First-principles data

Formula  System  Functional  Remark  Result
non-crystalline SiO2 with 4.1 surface OH groups per square nanometer  reaction O-H* + AlMe3 → O-AlMe2* + CH4 (AlMe3 = trimethylaluminium) at a full inhibitor layer of acetic acid (bound by AcOH + OH* → C2H3O2* + H2O; 3.4 per nm²), less one molecule per cell,, in-plane cell area 1.45 nm²  rev-vdW-DF2//r2SCAN+rVV10  not checked against measurements; one patch of a glass that a learned potential made; the slab has a lower form  TS energy relative to separated reactants -0.35 eV; activation energy from the adsorbed state 0.61 eV; shift of the transition-state energy by the inhibitor, inhibited less uninhibited surface, each at its best site 0.44 eV; reaction energy to the adsorbed products, relative to the separated reactants -2.09 eV; ΔE_rxn (separated reactants → separated products) -1.97 eV
clean Mo(110)  reaction Hf(NMe2)4 → Hf(NMe2)3* + NMe2* (Hf(NMe2)4 = tetrakis(dimethylamido)hafnium) at a full inhibitor layer of bis(dimethylamino)dimethylsilane (bound by SiMe2(NMe2)2 → SiC6H17N2* + ½ H2; 2.0 per nm²), in-plane cell area 1.54 nm²  optB88-vdW//r2SCAN+rVV10  not checked against measurements; from a constrained structure, not a true saddle; the inhibitors move aside, over an unknown barrier  TS energy relative to separated reactants 3.20 eV; activation energy from the adsorbed state 4.06 eV; shift of the transition-state energy by the inhibitor, inhibited less uninhibited surface, each at its best site 5.96 eV
clean Cu(111)  reaction Ru(dmbd)(CO)3 → Ru(dmbd)(CO)2* + CO* (Ru(dmbd)(CO)3 = tricarbonyl(2,3-dimethylbutadiene)ruthenium) at a full inhibitor layer of 3-hexyne (bound by hexyne → C6H9* + ½ H2; 2.7 per nm²), in-plane cell area 1.48 nm²  rev-vdW-DF2//r2SCAN+rVV10  not checked against measurements  TS energy relative to separated reactants 1.35 eV; activation energy from the adsorbed state 1.88 eV; reaction energy to the adsorbed products, relative to the separated reactants 0.42 eV
amorphous Si3N4 surface with 4.3 NH2 nm⁻² and 4.3 NH nm⁻²  reaction [C2H2N3]* + HfCl4 → Cl* + [C2H2N3]HfCl3 at a full inhibitor layer of 1,2,4-triazole (bound by triazole + NH2* → C2H2N3* + NH3; 3.4 per nm²), less one molecule per cell,, in-plane cell area 1.16 nm²  optB88-vdW//r2SCAN+rVV10  not checked against measurements; from a constrained structure, not a true saddle; its edge-sharing tetrahedra may be unusually reactive; one patch of a glass that a learned potential made; the slab has a lower form  TS energy relative to separated reactants 0.23 eV; activation energy from the adsorbed state 2.24 eV
clean Ru(0001)  reaction [CH3S]* + HfCp(NMe2)3 → NMe2* + [CH3S]Hf(C5H5)(NMe2)2 (HfCp(NMe2)3 = (cyclopentadienyl)tris(dimethylamido)hafnium) at a full inhibitor layer of methanethiol (bound by MeSH → CH3S* + ½ H2; 6.3 per nm²), in-plane cell area 1.57 nm²  optB88-vdW//r2SCAN+rVV10  not checked against measurements; from a constrained structure, not a true saddle  TS energy relative to separated reactants 2.58 eV; activation energy from the adsorbed state 3.41 eV
non-crystalline TiO2 with 4.1 surface OH groups per square nanometer  reaction [C5H5N]H* + Ru(EtCp)2 → [C5H5N]Ru(EtCp)* + EtCpH (Ru(EtCp)2 = bis(ethylcyclopentadienyl)ruthenium) at a full inhibitor layer of pyridine (bound by pyridine + H* → C5H6N*; 1.4 per nm²), in-plane cell area 1.46 nm²  rev-vdW-DF2//r2SCAN+rVV10  not checked against measurements; one patch of a glass that a learned potential made; the reference layer relaxed to a lower form  TS energy relative to separated reactants 1.76 eV; activation energy from the adsorbed state 2.59 eV; reaction energy to the adsorbed products, relative to the separated reactants 0.12 eV; ΔE_rxn (separated reactants → separated products) 0.80 eV
non-crystalline HfO2 with 6.7 surface OH groups per square nanometer  reaction [C4H9S]* + Hf(MeCp)2Me(OMe) → Me* + [C4H9S]Hf(MeCp)2(OMe) (Hf(MeCp)2Me(OMe) = methoxo(methyl)bis(methylcyclopentadienyl)hafnium) at a full inhibitor layer of butanethiol (bound by BuSH + OH* → C4H9S* + H2O; 3.3 per nm²), in-plane cell area 1.19 nm²  rev-vdW-DF2//r2SCAN+rVV10  not checked against measurements; one patch of a glass that a learned potential made  TS energy relative to separated reactants 0.80 eV; activation energy from the adsorbed state 1.72 eV; reaction energy to the adsorbed products, relative to the separated reactants 0.42 eV; ΔE_rxn (separated reactants → separated products) 0.67 eV
amorphous MoO3 with an OH density of 4.1 nm⁻², as a model of native Mo oxide  reaction [C2H5O]* + Hf(NMe2)4 → NMe2* + [C2H5O]Hf(NMe2)3 (Hf(NMe2)4 = tetrakis(dimethylamido)hafnium) at a full inhibitor layer of ethanol (bound by EtOH + OH* → C2H5O* + H2O; 3.4 per nm²), less one molecule per cell,, in-plane cell area 1.46 nm²  r2SCAN+rVV10  not checked against measurements; a higher saddle may lie on the way; from a constrained structure, not a true saddle; one patch of a glass that a learned potential made  TS energy relative to separated reactants -1.70 eV
bare W(110)  reaction [C4H3N]H* + Hf(NMe2)4 → [C4H3N]Hf(NMe2)3* + HNMe2 (Hf(NMe2)4 = tetrakis(dimethylamido)hafnium) at a full inhibitor layer of pyrrole (bound by pyrrole → C4H4N* + ½ H2; 4.7 per nm²), 1.48 nm² cell  optB88-vdW//r2SCAN+rVV10  not checked against measurements; an unconfirmed saddle  TS energy relative to separated reactants 0.31 eV; activation energy from the adsorbed state 1.58 eV
non-crystalline Al2O3 with 7.2 surface OH groups per square nanometer  reaction O-[C3H9Si]* + MoOF4 → O-MoOF3* + [C3H9Si]F at a full inhibitor layer of (dimethylamino)trimethylsilane (bound by SiMe3(NMe2) + H* → SiC3H9* + C2H7N; 2.7 per nm²), less one molecule per cell,, in-plane cell area 1.11 nm²  r2SCAN+rVV10  not checked against measurements; an unconfirmed saddle; one patch of a glass that a learned potential made; the slab has a lower form  TS energy relative to separated reactants -0.49 eV; activation energy from the adsorbed state 0.99 eV
clean (100) surface of TiN  reaction Ru(EtCp)2 → C14H17Ru* + H* (by C-H scission, on the surface's metal atoms; Ru(EtCp)2 = bis(ethylcyclopentadienyl)ruthenium) at a full inhibitor layer of acetic acid (bound by AcOH → C2H3O2* + ½ H2; 5.6 per nm²), in-plane cell area 1.78 nm²  r2SCAN+rVV10  not checked against measurements; from a constrained structure, not a true saddle  TS energy relative to separated reactants 2.70 eV; activation energy from the adsorbed state 3.32 eV; shift of the transition-state energy by the inhibitor, inhibited less uninhibited surface, each at its best site 2.38 eV
MgAl2O4 (amorphous)  reaction Mg-O + H2O → Mg-OH + H-O of one molecule with one Mg-O bond, attack at Mg in 5-fold O coordination, breaking a typical 2.05 Å bond to O, which has 3 Al and 1 Mg nearest neighbors and bond angles of 96°, 111° and 114° with that bond  r2SCAN+rVV10  barely checked against measurements; a learned potential made the glass; other bonds change too; probably about 0.2 eV too low, to judge by coupled cluster on molecules; the search is unsure in glasses with a metal; the attacked bond doesn't fully break  saddle-point energy (isolated molecule + pristine glass taken as zero) 0.75 eV